First-principles data

[PBEsol+D3] KRbSn2O3 in R-3m, #166, antimony dopant on a tin site, 1 in 8 (remark: doubtful: it includes the strain energy of another functional's geometry): substitution energy = 1.4 eV